Computed values

polar orthorhombic ZrO2 (space group 29) with cation-site Er at 6.25% and compensating O vacancies on 1.56% of the O sublattice ((001) film at 0% biaxial strain, one quasi-random Zr30Er2O63 cell, single domain, axis 1 the long one and 3 along the polarization as counted from fluorite) was studied in r2SCAN+rVV10 (remark: not checked against measurements), where its elastic constant C11 equals 360 GPa, its elastic constant C22 equals 375 GPa, its elastic constant C33 equals 370 GPa, its elastic constant C23 equals 125 GPa, its elastic constant C13 equals 113 GPa and its elastic constant C12 equals 146 GPa.